Calculated properties

| formula | space group | system | functional | remark | result |
|---|---|---|---|---|---|
| NiAuSn8 | C222 | (010) surface, 11.4 Å film | PBEsol | - | work function φ 4.0 eV |
| CaBe<sub>2</sub>Ge<sub>2</sub> | #129 | (100)-oriented surface, 12.1 Å film | r²SCAN+D3(BJ) | doubtful: it includes the strain energy of another functional's geometry | specific surface energy 1.2 J/m2 |
| WC-type tantalum monocarbide | - | (11-20)-oriented surface, 9.1 Å film | RPBE | - | density of electronic states g(E) within roughly 0.2 eV on either side of the Fermi level 0.544 states/eV per atom |
| Ga<sub>2</sub>CO | #156 | - | SevenNet-l3i5 (machine-learned potential) | - | B<sub>0</sub> 134 GPa |
| MgCd<sub>2</sub>ZnO<sub>4</sub> | #156 | (11-20)-oriented surface, 6.8 Å film | PBEsol | - | average nearest-neighbor distance 1.998 angstrom; slab thickness between the outermost nuclei 5.633 angstrom; min. internuclear distance 1.877 angstrom |
| anti-Ruddlesden-Popper Sr4Sb2O | I4/mmm | (100) surface, 4.9 Å film | MACE-MPA-0 (machine-learned potential) | - | specific surface energy 0.6 J/m2 |
| In2BAs3 | Cm | - | PBEsol | - | V/N 22 Å^3/atom |
| CdHgTe2 | R3m | - | PBEsol | - | V/N 34 Å^3/atom |
| TiMo<sub>2</sub>TaS<sub>8</sub> | #25 | neutral S-site vacancy (V<sub>S</sub>) (next to 2 Mo and 1 Ti), 24-atom cell, from the pure elements | r²SCAN+D3(BJ) | - | ΔE<sub>f</sub> 2.5 eV |
| Ge3Bi3SbAs2Se12 | - | sheet | r2SCAN | doubtful: the cell and its end members may not have kept one structure | enthalpy of mixing from the two-dimensional end members GeBiSbSe<sub>4</sub> and GeBiAsSe<sub>4</sub> of the same structure type -7.062 meV/atom |
| BiVS<sub>2</sub>Se<sub>2</sub> | #6 | two-dimensional (2D) nanosheet, 2 layers | SCAN | doubtful | density of electronic states g(E) within roughly 0.2 eV on either side of the Fermi level 0.157 states/eV per atom |
| MnHgSe2 | Cm | Cu substituting for Mn, 1 in 8 | PBE | doubtful: the moment doesn't fit the electron count, so bands are partly filled on this k-mesh | total spin moment per cell 4.994 μ_B; maximum local spin moment 4.062 μ_B |
| NiFe | - | (001) surface slab, about 9 Å thick ({110} on the underlying cubic axes) | PBE | - | density of electronic states g(E) within roughly 0.2 eV on either side of the Fermi level 0.999 states/eV per atom; spin polarization around the Fermi energy -68.50 %; maximum local spin moment 2.947 μ_B |
| Bi<sub>3</sub>SbTe<sub>4</sub>Se<sub>2</sub> | - | two-dimensional (2D) nanosheet | SevenNet-l3i5 (machine-learned potential) | - | enthalpy of mixing from the two-dimensional end members Bi<sub>2</sub>Te<sub>2</sub>Se and Sb<sub>2</sub>Te<sub>2</sub>Se of the same structure type 3.078 meV/atom |
| TiNb<sub>2</sub>N<sub>3</sub> | #63 | (010)-oriented surface, 7.6 Å film | vdW-DF-C09 | doubtful: it includes the strain energy of another functional's geometry | specific surface energy 2.8 J/m2 |
| ordered Cs<sub>0.5</sub>Rb<sub>0.5</sub>H | #166 | (11-20)-oriented surface, 11.0 Å film | HSE06@PBE | - | E<sub>vac</sub> − E<sub>VBM</sub> 3.7 eV |